Computed values

Within DFT-PBEsol, Ag substituting for Cu (site 2 of 2) in Cu2I3 in Cc (1 in 12) is found to have a substitution energy of 0.09 eV.
Within r²SCAN+SOC, La substituting for Nb in Nb4O5 in P42/nmc (1 in 16) (remark: doubtful: it includes the strain energy of another functional's geometry) is found to have a substitution energy of 0.31 eV.
Within SOGGA11, an aluminum-for-nickel substitution (Al_Ni) in Pd₆NiCu in P4/mmm, #123 (1-in-4 replacement) (remark: doubtful: it includes the strain energy of another functional's geometry) is found to have a substitution energy of -2.59 eV.
An antimony-for-zirconium substitution (Sb_Zr) in reidite (ZrSiO₄) (1-in-4 replacement) was studied in MACE-MPA-0 (machine-learned potential), where its substitution energy equals 7.14 eV.
Cd substituting for Nb (12-fold site) in Nb3B2 in P4/mbm (1 in 18) was studied in WC (remark: doubtful: it includes the strain energy of another functional's geometry), where its substitution energy equals 1.96 eV.
Within r²SCAN+SOC, a titanium-for-tungsten substitution (Ti_W) (next to 4 Mo and 4 W) in NbW₂Mo in F4̄3m, #216 (1-in-16 replacement) is found to have a substitution energy of 0.01 eV.
Within vdW-DF-cx, a nitrogen-for-sulfur substitution (N_S) in WSSe in P6̄m2, #187 (1-in-8 replacement) (remark: doubtful: it includes the strain energy of another functional's geometry) is found to have a substitution energy of 1.48 eV.
Within r²SCAN+rVV10+SOC, V substituting for W (next to 2 Se and 4 Te) in a sheet of W2SeTe3 (1 in 12) (remark: doubtful: it includes the strain energy of another functional's geometry) is found to have a substitution energy of -0.74 eV.
Within r²SCAN+rVV10, Cr substituting for V in TaNb2VN4 in P-6m2 (1 in 4) is found to have a substitution energy of 1.96 eV.
Within PBEsol+D3(BJ), an antimony-for-arsenic substitution (Sb_As) (3-fold site) in Ca₂AuZn₂As₃ in P6₃/mmc, #194 (1-in-18 replacement) (remark: doubtful: it includes the strain energy of another functional's geometry) is found to have a substitution energy of 0.80 eV.
A germanium-for-silicon substitution (Ge_Si) in HfSn₂SiO₈ in I4̄m2, #119 (1-in-4 replacement) was studied in DFT (r2SCAN), where its substitution energy equals 3.51 eV.
Within BEEF-vdW, a rhodium-for-iron substitution (Rh_Fe) in InFeF₃ in Pm3̄m, #221 (1-in-7 replacement) (remark: doubtful: it includes the strain energy of another functional's geometry) is found to have a substitution energy of 1.28 eV.
Within SG4, a gold-for-palladium substitution (Au_Pd) (site 3 of 4) in Pd₂₀Te₇ in R3̄, #148 (1-in-20 replacement) (remark: doubtful: it includes the strain energy of another functional's geometry) is found to have a substitution energy of 0.48 eV.
Within DFT-PBEsol, Mg substituting for Ru in RuAl2 in I4/mmm (1 in 9) is found to have a substitution energy of 2.70 eV.
Within DFT (LDA), In substituting for Sn in Ti4CoSn in P4/mcc (1 in 4) (remark: doubtful: it includes the strain energy of another functional's geometry) is found to have a substitution energy of 0.45 eV.
Within DFT-PBEsol, a platinum-for-gold substitution (Pt_Au) in La₂AuIn₈ in P4/mmm, #123 (1-in-4 replacement) is found to have a substitution energy of -0.92 eV.